Calculated properties

When AlFeNbMg (F-43m) (on the lattice of MgNbRuAl) is calculated with LDA, the magnetization M is 0.00 μB per atom. We ran MACE-MPA-0 (machine-learned potential) on Na2Ge2Se5 (P21/c) (remark: without LO-TO splitting) and found that its top zone-centre optical mode is 295 cm⁻¹. We ran HSE06 on In3Ir2Co (P-3m1) and found that its magnetization M is 0.27 μB per atom. We ran r2SCAN on TiRu5Al4 (P4/mmm) (at 2.5 GPa) and found that its relative volume change is -1.087 %. We ran HSE06 on AlRh2Ti (Fm-3m) and found that its mean atomic volume is 13.9 Å³/atom. When PbVO2 (R-3m) is calculated with HSE06, the magnetization M is 0.49 μB per atom. When HfOS (P213) (+3% uniaxial strain along [001]) is calculated with HSE06@PBE, the computed band gap Eg is 4.02 eV. We ran r2SCAN-L on Ga2AgLaMg (I-4m2) and found that its mean atomic volume is 21.6 Å³/atom.